Computed values

## TbCo2B2 (space group I4/mmm)
HISS results
remark: not the ground state
computed band gap: 0.0 eV

## PdGa3, (100) film, about 8 Å thick, with Cd for the outermost Ga
HSE06 hybrid DFT results
computed band gap: 0.0 eV

## SnTe2 (space group P4_2/nmc)
rVV10 results
remark: doubtful: it relaxed to a cell whose proportions differ from the given one's by over 8%
computed band gap: 0.0 eV

## MgLaCu (space group P-62m), (10-10) surface, film thickness 6.6 Å
HSE06 hybrid DFT results
computed band gap: 0.0 eV

## α″-Fe8N, (101) surface, film thickness 8.3 Å
HSE06 hybrid DFT results
computed band gap: 0.0 eV

## BaSr4Nb4O15 (space group P3m1)
HSE06 hybrid DFT results
computed band gap: 4.2 eV

## LaH2I (space group P-3m1), 2D form, N = 2 layers
rev-vdW-DF2 results
computed band gap: 2.2 eV

## Pt4PdCu4 (space group I4/mmm)
r2SCAN+SOC results
computed band gap: 0.0 eV

## LaZn2In, slab cut parallel to the (001) plane, ~8 Å thick, indexed on the ordered crystal's axes, outermost In replaced by Sn
HSE06 hybrid DFT results
computed band gap: 0.0 eV

## CdZn2Se3 (space group Cc), (010) surface, film thickness 18.4 Å
HISS results
computed band gap: 2.7 eV

## Sc2Te3 (space group Fddd), (100) surface, film thickness 8.1 Å
DFT (PBEsol) results
computed band gap: 0.4 eV

## SnGeO4 (space group I41md)
r2SCAN+D3(BJ) results
computed band gap: 2.0 eV